Compound & Space group & Case & Functional & Result \\
\hline
Cr4Ru & I4/m & +2% biaxial strain in the (001) plane & DFT-r2SCAN & calculated bandgap 0.00 eV \\
CTi$_2$ & P-3m1 & - & DFT-r2SCAN & N(E) within ~0.4 eV of E$_F$ 0.781 states/eV per atom; unscreened plasma energy averaged over polarisation directions 3.499 eV; unscreened plasma energy in the basal plane 3.851 eV; intraband plasma frequency ω$_p$ (E ∥ c) 2.661 eV; ρ × λ (directional average) 14.22 10⁻¹⁶ Ω m²; basal-plane ρλ 11.70 10⁻¹⁶ Ω m² \\
NaBaLaCl$_6$ & P3 & - & MACE-MPA-0 (machine-learned potential) & formation energy from the elements -2.46 eV atom⁻¹ \\
Ru$_5$RhAl$_6$ & P4/mmm & - & DFT-r2SCAN & basal-plane ρ$_e$-ph at room temperature 8.009 μΩ-cm; c-axis resistivity due to electron-phonon scattering at room temperature 12.57 μΩ-cm; λ$_{ep}$ 0.359; average distance an electron travels between collisions at room temperature 9.164 nm \\